| Formula | Symmetry | Case | Theory | Remark | Result |
|---|---|---|---|---|---|
| ordered Hf0.5Zr0.5O2 | Pc | C-on-O substitution next to an Y-on-Hf substitution, polar orthorhombic phase, Hf and Zr in alternate (001) planes, charge +1, on the O site with 2 Zr at 2.04 to 2.16 Å and 1 Hf at 2.13 Å, atom: Zr with 6 O at 2.03 to 2.28 Å and 1 C at 2.12 Å, 2.1 Å from the defect | r²SCAN | - | net Bader charge on Zr in the ground state 2.45 e; Zr Bader charge variation ΔQ with respect to the perfect lattice -0.22 e |
| ZrO2(-111) (monoclinic, hydroxylated, bridging OH at 4.5 nm⁻²) | - | surface Zr atom (bonded to 6 O, and to Cl of the adsorbate; 1.7 Å below the adsorbate-free surface's top heavy atom) beside reacted HfCp2Cl2 (split into C10H10ClHf (on O) and Cl (on Zr)), coverage 0.75 per nm² | r²SCAN on r²SCAN+rVV10 geometries | other products may be lower | net Bader charge of the zirconium atom in the ground state 2.62 e; final-state Bader charge of Zr, including the core-hole charge 2.65 e |